{"compound": "fcc Rh Σ3(112)[11̄0] symmetric tilt GB with Ru solute", "system": "solute in place of Rh, solute density per area 1.41 nm⁻²", "method": "r2SCAN + Landauer transport", "remark": "this method missed its lab check on pure metals' clean boundaries; the solute hardly binds there; the solute's site lies off the boundary plane; may not be converged", "solute-induced increase in specific grain boundary resistance [fΩ m²]": 0.013, "specific resistance [fΩ m²]": 0.380, "1 − T̄ (T̄ = mean electron transmission probability) [%]": 46.8, "Landauer conductance per unit area [×10¹⁵ S/m²]": 1.231}
{"compound": "Ti replacing Si at a (011) twin boundary in NiSi (MnP-type)", "system": "3.01 solute atoms/nm²", "method": "PBEsol + Landauer transport", "remark": "the same calculation in r2SCAN missed its lab check on pure metals' clean boundaries; the solute hardly binds there; the solute's site lies off the boundary plane; the solute changed the boundary's structure; may not be converged", "solute-induced increase in specific grain boundary resistance [fΩ m²]": 0.7, "specific resistance [fΩ m²]": 2.48, "1 − T̄ (T̄ = mean electron transmission probability) [%]": 58.6, "Landauer conductance per unit area [×10¹⁵ S/m²]": 0.2360}
{"compound": "O at the Σ13 (510)[001] symmetric tilt grain boundary in bcc W", "system": "interstitial, 3.91 solute atoms per nm²", "method": "PBEsol + Landauer transport", "remark": "the same calculation in r2SCAN missed its lab check on pure metals' clean boundaries; may not be converged", "solute-induced increase in specific grain boundary resistance [fΩ m²]": 0.619, "specific resistance [fΩ m²]": 1.37, "1 − T̄ (T̄ = mean electron transmission probability) [%]": 56.8, "Landauer conductance per unit area [×10¹⁵ S/m²]": 0.4137}
{"compound": "Ti at the Σ9 (114)[1-10] symmetric tilt grain boundary in fcc Ir", "system": "substituting for Ir, 3.19 solute atoms per nm²", "method": "r2SCAN + Landauer transport", "remark": "this method missed its lab check on pure metals' clean boundaries; a lower structure may exist; may not be converged", "solute-induced increase in specific grain boundary resistance [fΩ m²]": 0.19, "specific resistance [fΩ m²]": 0.740, "1 − T̄ (T̄ = mean electron transmission probability) [%]": 60.3, "Landauer conductance per unit area [×10¹⁵ S/m²]": 0.8147}